formula  space group  system  functional  remark  result
monoclinic HfO$_{2}$  -  defect pair of a Ta atom occupying a Hf lattice site and a N interstitial defect (Ta$_{Hf}$–N$_{i}$), charge -3, spin 1/2, about C1 symmetry, nucleus: N with 1 Ta at 2.10 Å, 3 Hf at 2.12 to 2.23 Å and 1 O at 2.38 Å, part of the defect, 2.1 Å from the atom with the most spin  r2SCAN on HSE06 geometries  the sign means little, as η is near 1  quadrupolar coupling constant C$_{Q}$ for nitrogen-14 -0.63 MHz
wurtzite AlN  P6$_{3}$mc  defect pair of a Ca atom occupying an Al lattice site and a Ca atom occupying an Al lattice site (CaAl–CaAl), charge 0, spin 1, about C1 symmetry, nucleus: Al with 4 N at 1.85 to 1.90 Å, 3.45 Å from the atom with the most spin  PBEsol on HSE06 geometries  -  ²⁷Al quadrupolar coupling constant 4.90 MHz; atomic spin population (Voronoi partitioning) -0.002 electrons
shorted capacitor of wurtzite Al0.67Sc0.33N (0001) on Mo(110) and under Ru(0001)  -  8 cation planes thick, ordered alloy with zigzag chains of the rarer cation, bcc Mo and hcp Ru strained to fit the film, abrupt single-domain model, at the top electrode  TASK on r2SCAN+rVV10 geometries  the same calculation in r2SCAN+rVV10 missed its lab check; includes any change in the interface's bonding  n-type SBH difference between polarization states (away from minus toward the electrode) -0.02 eV
excess carbon atom in a-Ru$_{70}$Ta$_{30}$  -  mean over cells, without zero-point energy  RPBE on rescaled r2SCAN geometries  not checked against measurements; a learned potential made the glass  dissolution energy at the most stable site, per atom, with diamond as reference -0.18 eV